Compound	Space group	Case	Functional	Result
Pt₂Ta	I4/mmm, tetragonal	-	HSE03+SOC	calculated band gap 0.00 eV
CuGa2AsSe2	I-4m2	Cl substituting for Se, 1 in 10	HSE06	calculated widest gap near the Fermi level 0.780 eV; calculated gap between filled and empty levels 0.000 eV
In₃AsS₂	Immm, orthorhombic	-	PBEsol	volume 21.9 Å³ per atom
Pd₉Nb₂Y	I4/mmm, tetragonal	V_{Pd}⁰ defect (site 4 of 4), 24-atom cell	PBEsol	density of states within about 0.4 eV of the Fermi level 0.498 states/eV per atom
Al₄CuNi₂(11-20)	R3m, rhombohedral	6.9 Å film	PBEsol	work function 4.29 eV
BaUO₄ (barium monouranate)	Pbcm, orthorhombic	V_{O}⁰ defect (site 2 of 3), 24-atom cell	PBEsol+U	calculated gap between filled and empty levels 2.151 eV
Al₂GaRhSc₃Ge₂	Amm2, orthorhombic	-	N12	density of states within about 0.4 eV of the Fermi level 0.363 states/eV per atom
In2Ga6Se7S	P3m1	Cl substituting for Se (site 3 of 7), 1 in 21	r2SCAN+D3(BJ)	lattice constant a 3.800 Å; lattice constant c 32.50 Å; mean distance from the doped site to its 3 nearest neighbours 2.570 Å; change in volume per atom 0.070 %